{"formula": "a-InGaZnO (In:Ga:Zn = 1:2:1)", "case": "O atom (bonded to 2 Ga and 1 Zn at 1.83 to 1.98 Å), defect-free, melt-quenched sample 8", "xc": "r2SCAN", "remark": "such values missed their lab check; a learned potential made the glass; the sign means little, as η is near 1", "¹⁷O QCC (C_Q) [MHz]": -5.42, "EFG asymmetry parameter η": 0.90}
{"formula": "scission of surface-bound CCHCHCHCCHCHC into surface-bound CHCHCHC and CCHCHC on Rh(111) predosed with O to 6.0 atoms/nm²", "case": "A = 1.01 nm²", "xc": "optB88-vdW//rev-vdW-DF2", "remark": "the same calculation in rev-vdW-DF2 missed its lab check on clean surfaces' barriers; the layer rearranges into a higher form than its reference, and a lower one may exist", "reaction barrier measured from the adsorbed reactant [eV]": 1.16}
{"formula": "aqueous HF-assisted peracetic acid oxidation of the Si-Si bond of Si(SiH3)2F-SiH3, a cluster model for silicon", "case": "3 additional explicit water molecules, 1 M preassociated etchant, stepwise oxidation", "xc": "ωB97M-V/SMD//B3LYP-D4", "remark": "this method missed its lab check", "free energy of activation ΔG_act (25 °C, max. rise from reactants or any prior minimum) [kJ mol⁻¹]": 83.7, "log10 of the pseudo-first-order Eyring rate constant per bond in s⁻¹ at 25 °C and 1 mol/L preassociated etchant": -1.9}
{"formula": "hexagonal Ti", "sg": "#194", "xc": "RPBE on rescaled r2SCAN geometries", "remark": "not checked against measurements", "area-normalised bulk conductance in the ballistic limit ([1-100] direction, 300 K) [×10¹⁵ S/m²]": 0.601}
{"formula": "the aqueous equilibrium [WO3(OH)]⁻ + C6H5NO2 ⇌ [WO2(C6H4NO2)(OH)2]⁻", "case": "ligand, in any protonation state: picolinate", "xc": "DLPNO-CCSD(T)/CBS//B3LYP-D4 plus ωB97M-V/SMD solvation with no outer waters", "remark": "not checked against measurements, and ωB97M-V/SMD's mean absolute error on binding constants is 9.3 log units", "log10 equilibrium constant (25 °C)": 4.0}
{"formula": "HfO2", "sg": "Pca21", "case": "La on Hf's site, net spin 3 μB at charge +2 and 2 μB at charge +1", "xc": "r2SCAN", "remark": "the same atoms are lower as another defect; the spin is unsure; one charge would lose its carrier to a band; from an extrapolated curve; such values missed their lab check", "structural relaxation energy of the q = +2 state from the atomic positions of the q = +1 state [eV]": 0.67, "Huang–Rhys factor for lattice relaxation after the charge-state change +1 → +2, evaluated in charge state +2": 21}
{"formula": "bare GaP(110)", "case": "etch step *GaCl2 + Cl2(g) → *GaCl2-Cl + Cl (on 1 P), where Cl is shared with Ga (Cl2 splitting its Cl-Cl bond; once the site has reacted with 2 Cl2), 1.25 nm² cell", "xc": "transition-state theory on r2SCAN+rVV10", "remark": "not checked against measurements; a barrierless path may exist; a higher saddle may lie on the way; a lower path may exist; the molecule first splits at other atoms; the saddle covers only a later part of the step", "log10 rate constant for passage from the start of the path through the transition state (s⁻¹, T = 25 °C)": 6.5, "log10 rate constant for passage from the start of the path through the transition state (s⁻¹, T = 250 °C)": 9.1, "log10 rate constant for passage from the start of the path through the transition state (s⁻¹, T = 600 °C)": 10.5}
{"formula": "Ni on the Ru site at the coincidence interface between RuAl(110) and Ti-terminated TiN(111)", "case": "substituting on the most open Ru site, one solute atom per 1.64 nm², matched at 13:21 surface cells, rotated by 11.3°, TiN strained by 1.7% and -1.2%", "xc": "r2SCAN", "remark": "not checked against measurements; an idealized interface, with no sites tried inside the TiN", "segregation energy E_seg (zero: solute substituting in bulk RuAl, negative: bound) [eV]": 0.52}
{"formula": "a-Ga2O3", "case": "O atom (bonded to 3 Ga; 2.46 Å from the defect) at interstitial H (charge -1; as H on metal; nearest metals Ga at 1.5 Å, Ga at 2.4 Å, Ga at 3.1 Å, Ga at 3.2 Å and Ga at 3.3 Å)", "xc": "r2SCAN", "remark": "such values missed their lab check; a learned potential made the glass; usually not the lowest form at this charge", "¹⁷O QCC (C_Q) [MHz]": 6.76, "EFG asymmetry parameter η": 0.12}
{"formula": "second transition state in the aqueous cleavage of the Ge-Ge bond of GeH(OH)2-GeH3 (a cluster model of germanium) by water (helped by H3PO4)", "case": "3 further explicit waters, etchant at 1 mol/L, direct path with no adduct; at this point: 2 H transfers", "xc": "B3LYP-D4/C-PCM", "d(Ge–Ge) for the bond to the leaving group [angstrom]": 4.302, "modulus of the imaginary frequency ω_i [cm⁻¹]": 318}
{"formula": "zinc-blende GaAs", "sg": "F-43m", "case": "P on Ga's site, charge +1, 1 unpaired electron", "xc": "r2SCAN + T-matrix", "remark": "not checked against measurements; the defect's scattering is probably a little low; a charged defect's resonance can depend on the cell's size; leaves out scattering by the defect's spin or reorientation", "lowest resonance frequency in phonon scattering from the phase shifts, including broad resonances [THz]": 1.5}
{"formula": "gaseous GaMe2(Me-amd)", "case": "name: (N,N'-dimethylacetamidinato)dimethylgallium", "xc": "binary-encounter-Bethe (BEB) theory on Hartree-Fock orbitals with an ωB97M-V threshold", "remark": "this method missed its lab check", "peak total electron-impact ionisation cross-section [Å²]": 22.9}
{"formula": "monoclinic InGaZnO4", "sg": "#10", "case": "W–Zn defect pair (W_In–Zn_Ga), Ga and Zn ordered in rows, charge +1, spin 1/2, on the In site with 6 O at a mean 2.19 Å, about C1 symmetry, nucleus: Ga with 5 O at 1.84 to 2.12 Å, 3.63 Å from the atom with the most spin", "xc": "HSE06", "remark": "the isotropic part lacks core polarization", "gallium-69 hyperfine parameter along the principal axis of weakest coupling [MHz]": 30.2, "intermediate-magnitude principal value of the ⁶⁹Ga hyperfine tensor [MHz]": 30.3, "gallium-69 hyperfine parameter along the principal axis of strongest coupling [MHz]": 35.2}
{"formula": "gas-phase conversion of MoH(O)2Cl to MoH2(O)2 via protonolysis by H2 with release of HCl", "xc": "r2SCAN-D4//ωB97X-D3(BJ)", "remark": "the same calculation in ωB97M-V missed its lab check on transition metals' reaction enthalpies", "Δ_rH(298 K) [kJ mol⁻¹]": 151.3}
{"formula": "a shorted capacitor of polar (Pca21) Hf0.5Zr0.5O2 (001) on Ti-ended TiN(111) and under Ir(111)", "case": "8 cation planes thick, ordered alloy, rock-salt TiN and fcc Ir strained to fit the film, abrupt single-domain model, polarization counted from cubic fluorite, polarized away from the top interface", "xc": "r2SCAN+rVV10", "remark": "not checked against measurements; the top electrode is strained by up to 6.9%; the film became distorted at an interface", "P_⊥ (E = 0, mid-film structure, vs. cubic fluorite) [μC/cm²]": 35.7, "electric displacement at the centre of the film [μC/cm²]": 31.5, "out-of-plane strain ε_zz in the middle of the film (vs. bulk at the same in-plane lattice constants) [%]": 0.6}
{"formula": "neutral Sc–O bond hydrolysis in ScCl2(H2O)–OSc(OH)2(H2O) (Sc2O3 cluster model) in water", "case": "hydrolytic cleavage in neat water with 3 additional explicit waters", "xc": "LC-ωPBE-D3(BJ)/SMD//B3LYP-D4", "remark": "this method missed its lab check; the metal has fewer neighbors than in many solids, so may react far more easily than its film; the metal may hold too few waters; ωB97M-V's barriers on metals are below measured ones; forms with a further bridge, which can be much lower, were left out", "free energy of activation ΔG_act (25 °C, max. rise from reactants or any prior minimum) [kJ mol⁻¹]": 56.6, "log10 of the per-bond transition state theory rate in s⁻¹ at 25 °C in pure H2O": 2.9}
{"formula": "a-InGaZnO (In:Ga:Zn = 5:1:6)", "case": "In atom (bonded to 5 O at 2.01 to 2.22 Å), defect-free, melt-quenched sample 5", "xc": "HSE06 on r2SCAN geometries", "remark": "such values missed their lab check, which had only other elements; a learned potential made the glass", "nuclear quadrupole interaction constant C_Q(¹¹⁵In) [MHz]": 224}
{"formula": "surface reaction hfac(ads) + NH3(ads) → Hhfac(ads) + NH2(ads) on Ir(100)", "case": "Hhfac: hexafluoroacetylacetone (enol), hfac: hexafluoroacetylacetonate", "xc": "harmonic transition-state theory on rev-vdW-DF2", "remark": "this method missed its lab check on barriers", "log10(k_rev/s⁻¹) at 300 °C, per site at unit coverages": 4.1}
{"formula": "galena (PbS)", "sg": "#225", "case": "B at the Pb position (B_Pb)", "xc": "DD-RSH-CAM", "nearest-neighbour distance d_NN of B (neighbour: S), charge +1 [angstrom]": 1.82, "magnitude of the B displacement from its lattice site for defect charge +1 [angstrom]": 1.41}
{"formula": "wurtzite ZnO", "sg": "P63mc", "case": "Na on Zn's site, charge -1, C3v symmetry", "xc": "r2SCAN", "mean Na–O distance (defect Na to 4 O neighbours) [angstrom]": 2.178, "total spin moment m_spin [μB]": 0}
{"formula": "gas-phase conversion of MoH(O)2Br to MoH2(O)2 via protonolysis by H2 with release of HBr", "xc": "CCSD(T)//ωB97X-D3(BJ)", "remark": "the same calculation in ωB97M-V missed its lab check on transition metals' reaction enthalpies", "Δ_rH(298 K) [kJ mol⁻¹]": 148.5}
{"formula": "interstitial Pd in amorphous W50Si20N30", "case": "inserted into the largest voids, then relaxed, average over sites", "xc": "r2SCAN", "remark": "a learned potential made the glass", "net atomic charge of Pd from Bader analysis, saddle point of the easiest hop [e]": -0.71, "volume of the Bader basin of Pd at the easiest hop's saddle [Å^3]": 17.1, "magnetic moment of Pd at the easiest hop's saddle [μB]": 0, "closest-atom distance from Pd at the transition state of the lowest-barrier diffusion hop [angstrom]": 2.24}
{"formula": "α-Al2O3", "sg": "R-3c", "case": "Mg on Al's site next to interstitial Cu, charge +1, spin 1/2, about C1 symmetry, nucleus: Al with 6 O at 1.82 to 1.98 Å and 1 Cu at 2.26 Å, 2.26 Å from the atom with the most spin", "xc": "r2SCAN on HSE06 geometries", "²⁷Al C_Q [MHz]": -2.02, "local spin population from Voronoi analysis [electrons]": -0.003}
{"formula": "a Ge dangling bond (backed by three O) with P in place of the Ge near the interface of GeO2 on Ge(001)", "case": "3.6 Å into the amorphous GeO2 from interface 2", "xc": "HSE06", "remark": "one site in one model", "spin-only total magnetic moment of the supercell, charge state +1 [μB]": 1, "distance from the P atom to its nearest bonded neighbor, O, in the +1 charge state [angstrom]": 1.522, "atomic charge of P in the intrinsic atomic orbital basis, charge state +1 [e]": 1.76, "maximum Hirshfeld spin moment on a single atom (P), charge state +1 [μB]": 0.58}